## V_O near the a-ZrO₂/a-Al₂O₃ interface, z = 2.0 Å into a-ZrO₂ (z = 0 at interface 1), bonding neighbors: 3 Zr
HSE06 results
remark: one site in one model; a metastable level; the glass itself may hold the carrier; a nearby site is lower; a lower state of another sort isn't counted; this method missed its lab check; includes rebonding
E − E_V of amorphous ZrO₂ for the vertical +1 → 0 transition: 5.14 eV
E_rel (q: +1 → 0, after the vertical transition): 0.93 eV
E − E_V of amorphous ZrO₂ for the vertical 0 → +1 transition: 3.06 eV
E_rel (q: 0 → +1, after the vertical transition): 1.14 eV
configuration coordinate displacement ΔQ for the +1/0 transition: 9.0 amu^½ Å

## bixbyite In2O3 (Ia-3), Be on In's site, charge 0, spin 1/2, on the In site with 6 O at a mean 2.19 Å, about C1 symmetry, nucleus: In with 6 O at 2.13 to 2.28 Å, 4.75 Å from the atom with the most spin
HSE06 results
remark: a lower, rearranged state exists
quadrupolar coupling constant C_Q of ¹¹⁵In: -87.8 MHz
quadrupolar asymmetry parameter η_Q: 0.83
spin-up minus spin-down electron count in the atom's Voronoi cell: 0.000 electrons
spin-up minus spin-down s occupation in the atom's PAW sphere: -0.001 electrons
atomic d spin population ρ_d (PAW sphere): 0.002 electrons

## 4H-SiC, C-site Be (Be_C), 4H polytype, charge -1, spin 1/2, on the quasi-cubic site of C, about Cs symmetry, nucleus: Be with 4 Si at 1.97 to 2.02 Å, part of the defect and with the most spin
HSE06 results
⁹Be hyperfine eigenvalue with the smallest magnitude: -0.04 MHz
middle in absolute value of the three ⁹Be principal hyperfine couplings: -0.72 MHz
largest-magnitude principal ⁹Be hyperfine value: -17.1 MHz

## β-Si₃N₄, N-site S (S_N), charge state -3, C1 symmetry, close to Cs
PBEsol at r2SCAN's lattice results
average distance between the defect S atom and 2 neighboring Si atoms: 2.258 Å

## C on O's site with added H near the interface of amorphous Al2O3 on amorphous InGaZnO4, 1.2 Å into the amorphous InGaZnO4 from interface 1
TASK results
remark: one site in one model; the glass itself may hold the carrier; the passivant doesn't stay bonded at the defect; includes a wider rearrangement of the stack; its depth differs with its charge; the same calculation in HSE06 missed its lab check
+5/+1 trap level above the valence band edge of amorphous InGaZnO₄: 2.31 eV
+1/-1 trap level above the valence band edge of amorphous InGaZnO₄: 2.35 eV

## Ge4 S1 Se3 (P1̄), Ge-site Au (Au_Ge), ordered alloy, Wyckoff 2i, site coordination 1 S + 2 Se, d_avg = 2.53 Å
r2SCAN+rVV10 results
no. of unpaired electrons for defect charge 0: 1
no. of unpaired electrons for defect charge -1: 0.0
no. of unpaired electrons for defect charge -3: 0.0
μ_Au in the PAW sphere at defect charge state q = 0: 0.12 μB

## cubic Y2O3 (Ia-3), Bi on Y's site, on the Y site with 6 O neighbours at a mean 2.28 Å, net spin 0 μB at charge 0 and 1 μB at charge -1
HSE06 results
remark: one charge is never the lowest (negative U); such values missed their lab check
reorganisation energy λ for q = 0, starting at the q = -1 equilibrium geometry: 1.34 eV
Huang–Rhys factor in charge state 0, starting from the geometry of charge state -1: 54
effective phonon energy ħΩ in charge state 0, along the 0/-1 configuration coordinate: 21 meV
reorganisation energy λ for q = -1, starting at the q = 0 equilibrium geometry: 1.10 eV
Huang–Rhys factor in charge state -1, starting from the geometry of charge state 0: 48
effective phonon energy ħΩ in charge state -1, along the 0/-1 configuration coordinate: 18 meV

## the gas-phase protolysis Nb((CH3)3CN)(N(CH3)2)3 + (CH3)3CNH2 → Nb((CH3)3CNH)((CH3)3CN)(N(CH3)2)2 + HN(CH3)2
ωB97X-D3(BJ) results
Nb–N interatomic distance for the bond that reacts in the first reactant: 2.00 Å
Mayer bond index for the Nb-N bond that reacts in the first reactant: 0.85
Hirshfeld charge of Nb in the first reactant: 0.78 e
d(H–N) of the reacting bond in the second reactant: 1.02 Å
second-reactant Mayer bond order for the H–N bond that undergoes reaction: 0.99

## the reaction Si3H8* → SiH3SiH2SiH2* + H* on Si-terminated tetragonal WSi2(112) precovered with 14.5 Si per nm², 1.24 nm² cell
optB88-vdW//rev-vdW-DF2 results
remark: not checked against measurements; the surface itself rearranges; the layer rearranges into a lower form than its reference; an adsorbed state may be short-lived; the search may have missed a lower arrangement of the layer
Δ_rE for separately adsorbed species: -1.30 eV

## normal Si–N bond at the polar-face nitrided SiO₂/4H-SiC interfaces, 0.3 Å into the amorphous SiO2 from interface 1, the Si face, (0001), of 4H-SiC against nitrided SiO2, total charge 0, reaction: Si-N + NH3 → Si-NH2 + H-N
r2SCAN results
remark: one path at one site in one model; not checked against measurements
ΔE_rxn: 2.20 eV

## Al7BN8 (Cm), interstitial Ti, an ordered alloy
DD-RSH-CAM results
remark: a lower state may be missing; the guest may have taken a host atom's site; this method missed its lab check on levels
zero-phonon line energy E_ZPL for capture of a hole by the defect with charge +1: 3.28 eV
lattice relaxation energy for hole capture by the +1 charge state: 0.83 eV
⟨ħω⟩ (h⁺ capture, initial q = +1): 84 meV
lower-bound Huang-Rhys factor for capture of a hole by the defect with charge +1: 9.9
classical barrier for nonradiative hole capture in charge state +1: 1.81 eV
peak photon energy emitted if hole capture by the +1 charge state is radiative: 2.45 eV

## Al1 Ru1 (Pm3̄m), Nb in solid solution, chemical potentials bounded by the elemental phases or spontaneous vacancy formation, competing compounds not considered
PBEsol on r2SCAN geometries results
remark: the same calculation in r2SCAN missed its lab check; this route is in doubt
Q (V_Ru mechanism, equilibrium, Ru-rich, from the most stable site): 6.12 eV
activation energy for Al-vacancy-mediated diffusion at equilibrium under Ru-rich conditions, referenced to the most stable site: 6.28 eV
activation energy for Ru-vacancy-mediated diffusion at equilibrium under Al-rich conditions, referenced to the most stable site: 2.76 eV
Q (V_Al mechanism, equilibrium, Al-rich, from the most stable site): 7.93 eV

## a parallel bilayer of GaS sliding from AbbA BccB to AbbA CaaC stacking, under a vertical pressure of 2 GPa, sites lettered from the bottom, anions in capitals
optB86b-vdW results
remark: not checked against measurements
in-plane lattice constant held at the single-layer value: 3.592 Å
change in electrostatic potential difference across the slab (vacuum above minus vacuum below): 56.1 mV
reversible 2D polarisation P_⊥ (half the absolute change in perpendicular dipole moment per unit area): 0.248 pC/m
critical shear stress for interlayer sliding: 620 MPa
monolayer (1L) 2D stiffness C11: 86.4 N/m
monolayer (1L) 2D stiffness C12: 20.1 N/m

## bare GaAs(110), surface Ga atom (bonded to 3 As, and to Cl of the adsorbate; 0.2 Å below the adsorbate-free surface's top heavy atom) beside reacted Cl2 (split into Cl (on As) and Cl (on Ga)), coverage 0.74 per nm²
r2SCAN ΔSCF on r2SCAN+rVV10 geometries results
remark: its lab check passed, but had no case like this; its calibration, in a metal, may not carry over; other products may be lower
Ga 2p3/2 core-level binding energy (CLBE, from the surface's pre-adsorption vacuum level, aligned to one measured peak): 1121.96 eV

## non-crystalline In–Ga–Zn oxide with [In]:[Ga]:[Zn] = 1:2:1, O atom (bonded to 2 Ga and 1 Zn; 2.53 Å from the defect) at an O vacancy (charge 0; the missing O was bonded to 1 In and 2 Ga; nearest metals Ga at 1.5 Å, Ga at 1.8 Å, In at 2.9 Å, In at 2.9 Å and Zn at 3.2 Å)
r2SCAN results
remark: such values missed their lab check; a learned potential made the glass
¹⁷O C_Q: 5.40 MHz
η_Q: 0.59

## bare Ru(0001), ordered monolayer of the carboxylic acid C8H8O2 (R-COOH → RCOO* + ½ H2, R = benzyl), 3.97 molecules per nm², 2 per cell
optB88-vdW on rev-vdW-DF2 geometries results
remark: not checked against measurements; noisy by about 0.05 eV
bare-substrate work function: 5.32 eV